crystal & symmetry & case & theory & total energy with respect to the R3 configuration with 100% unlike-atom pairs [meV/atom] \\
\hline
K2ScTlCl6 & R3 & R3 order with 30% unlike pairs & PET-OMat-S (machine-learned potential) & -0.771 \\